DFT results

Compound & Symmetry & Method & Remark & Total (electronic + ionic) dielectric constant \\
\hline
orthorhombic LiAgCuTaTe$_{4}$ & No. 16 & PBEsol & doubtful & 8 \\